Computed values

| crystal | space group | case | functional | remark | result |
|---|---|---|---|---|---|
| cubic Ni6BSn2 | Fm-3m, no. 225 | (111)-oriented surface, 13.0 Å slab | PBEsol+DMFT | - | largest local d moment surviving at long times in the paramagnet 0.080 μB; largest equal-time local magnetic moment of any d shell 1.010 μB; effective mass enhancement 1.362 |
| MgScAlO4 | Imma | neutral Sc-on-Al antisite, 28-atom cell, from the pure elements | LDA | doubtful: it includes the strain energy of another functional's geometry | defect formation energy -1.37 eV |
| orthorhombic CoPdZnO4 (cobalt palladium zinc oxide) | Imma, no. 74 | - | r2SCAN | - | unit-cell parameter a 5.754 angstrom; lattice parameter b 5.835 angstrom; lattice parameter c 8.723 angstrom |
| hexagonal Sr2CuZn2Sb3 (strontium copper zinc antimonide) | P6_3/mmc, no. 194 | neutral antisite Cu on the Zn sublattice (Cu(Zn)), 48-atom host supercell, chemical potentials taken from the elemental phases | SevenNet-0 (machine-learned potential) | - | defect formation energy 0.41 eV |
| monoclinic Au-In-Sn-Bi compound Au4In4SnBi3 | Pm, no. 6 | - | PET-MAD-S 1.6 (machine-learned potential) | - | ΘD (elastic) 117.5 K |
| orthorhombic Mn-Fe compound MnFe7 | Cmmm, no. 65 | (010)-oriented surface, 3.9 Å slab | r2SCAN | - | DOS near EF (about ±0.2 eV) 1.041 states/eV per atom; spin polarization P close to the Fermi level -69.96 %; largest on-site spin moment 3.992 μB |
| TaTe3 | P21/m | neutral Ta interstitial, 32-atom cell, Ta-rich | vdW-DF-cx | doubtful: it includes the strain energy of another functional's geometry | defect formation energy 1.33 eV |
| rhombohedral Ru-Co-Cu compound RuCo3Cu | R3m, no. 160 | (11-20)-oriented surface, 7.6 Å slab | PBEsol | - | E_vac − EF 4.51 eV |
| orthorhombic Cs-K-Mg-Pb compound CsKMgPb | Ama2, no. 40 | Ba substitutional on K (Ba(K)), 1 out of 8 | r2SCAN | - | substitution energy -0.26 eV |
| orthorhombic Rb2RhCo2S4 (rubidium rhodium cobalt sulfide) | Fmmm, no. 69 | (110)-oriented surface, 9.8 Å slab | PET-OMat-S (machine-learned potential) | - | surface formation energy 0.70 J/m^2 |
| rhombohedral BaSrSe2O6 | R-3, no. 148 | neutral native O interstitial (O(i)), 30-atom host supercell, chemical potentials taken from the elemental phases | PBEsol | - | defect formation energy -0.75 eV |
| tetragonal Mo-Pd compound MoPd3 | I4/mmm, no. 139 | - | MEAM (force field) | - | elastic constant C44 87.01 GPa; VRH Poisson's ratio 0.371 |
| orthorhombic Sr-Pd-Zn compound Sr2Pd4Zn5 | Fmmm, no. 69 | neutral missing Zn atom (V(Zn)) (site 3 of 3), 33-atom host supercell, chemical potentials taken from the elemental phases | PET-OMAD-S (machine-learned potential) | - | defect formation energy 1.34 eV |
| Sr2Rh4Sn3Sb | C222 | Ga substituting for Sn (5-fold site), 1 in 9 | r2SCAN | - | unit-cell parameter a 6.459 angstrom; lattice parameter b 6.465 angstrom; lattice parameter c 10.50 angstrom; avg. dopant–NN distance (5 neighbors) 2.522 angstrom; change in cell volume per atom -1.259 % |
| K2HgGeSe4 | I-42m | (100) surface, 7.9 Å film | PBEsol | - | surface formation energy 0.21 J/m^2 |
| MgIrRhAl | F-43m | neutral Ir-on-Mg antisite, 32-atom cell, from the pure elements | HSE06 | doubtful: it includes the strain energy of another functional's geometry | defect formation energy 2.08 eV |
| orthorhombic Ti-Pt compound Ti5Pt3 | Cmmm, no. 65 | Pd substitutional on Pt (Pd(Pt)) (next to 4 Pt and 8 Ti), 1 out of 12 | mBEEF | doubtful: it includes the strain energy of another functional's geometry | substitution energy 0.84 eV |
| Y4Sb3 | I-43d | Bi substituting for Sb, 1 in 12 | PET-OMAD-S (machine-learned potential) | - | substitution energy 0.55 eV |
| Rb2GeBr2I2 | I4/mmm | - | PBEsol | - | direction-averaged hole mass mh (harmonic mean) 0.147 m_e; polycrystalline shear modulus in the Voigt-Reuss-Hill approximation 6.94 GPa; Hill-averaged Young's modulus 18.25 GPa; elastic constant C11 41.44 GPa; elastic constant C12 7.78 GPa |
| tetragonal Cs2MgBr2Cl2 | I4/mmm, no. 139 | - | r2SCAN | - | average electron effective mass 0.40 m_e |
| rhombohedral Sc-Rh-Pd-Ag compound Sc4RhPd2Ag | R-3m, no. 166 | (10-10)-oriented surface, 6.7 Å slab | HSE06 | doubtful: it includes the strain energy of another functional's geometry | surface formation energy 1.44 J/m^2 |
| trigonal Ca2SnTe3 (calcium tin telluride) | P-3m1, no. 164 | (11-20)-oriented surface, 6.7 Å slab | PBEsol | - | surface formation energy 0.65 J/m^2 |
| SnC | R-3m | - | r2SCAN+rVV10 | - | calculated bandgap 0.00 eV |
| C-type Lu2Si2O7 | - | La substitutional on Lu (La(Lu)), 1 out of 6 | HSE06 | - | unit-cell parameter a 6.846 angstrom; lattice parameter b 8.932 angstrom; lattice parameter c 4.724 angstrom; avg. dopant–NN distance (6 neighbors) 2.444 angstrom; change in cell volume per atom 1.906 % |
| tetragonal Ca2Zn4GeSi3 | P-4m2, no. 115 | neutral missing Ca atom (V(Ca)), 30 atoms/cell | PBEsol | - | DOS near EF (about ±0.4 eV) 0.229 states/eV per atom |
| orthorhombic La-Co compound La3Co | Pnma, no. 62 | (001)-oriented surface, 9.7 Å slab | AM05 | - | DOS near EF (about ±0.2 eV) 1.375 states/eV per atom |
| tetragonal RuCoNi2Si8 (ruthenium cobalt nickel silicide) | I4/mmm, no. 139 | neutral antisite Ru on the Si sublattice (Ru(Si)) (site 1 of 2), 24 atoms/cell | r2SCAN | - | average outward movement of the atoms coordinating the defect site 0.008 angstrom; displacement d_max of the most displaced host atom 0.093 angstrom |
| BiSb2GaSe6 | - | Cd substitutional on Ga (Cd(Ga)) in a sheet, 1 out of 4 | HSE06 | doubtful: it includes the strain energy of another functional's geometry | substitution energy 0.30 eV |
| orthorhombic CrCoB (chromium cobalt boride) | Fmmm, no. 69 | - | PBEsol | - | DOS near EF (about ±0.4 eV) 0.942 states/eV per atom; spin polarization P close to the Fermi level -5.26 %; largest on-site spin moment 0.697 μB |
| triclinic BaCoP2O7 | P-1, no. 2 | N substitutional on O (N(O)) (site 2 of 7), 7.14% N doping | PBEsol | doubtful: the moment doesn't fit the electron count, so bands are partly filled on this k-mesh | total magnetic moment per cell 6.5 μB; largest on-site spin moment 2.591 μB |
| hexagonal Sc6RuP2 (scandium ruthenium phosphide) | P-62m, no. 189 | (10-10)-oriented surface, 18.5 Å slab | HSE06 | doubtful: it includes the strain energy of another functional's geometry | surface formation energy 0.81 J/m^2 |
| tetragonal Cu2ZnI4 (copper zinc iodide) | P-42m, no. 111 | neutral antisite Cu on the Zn sublattice (Cu(Zn)), 28-atom host supercell, chemical potentials taken from the elemental phases | SevenNet-l3i5+D3(BJ) (machine-learned potential) | - | defect formation energy 1.10 eV |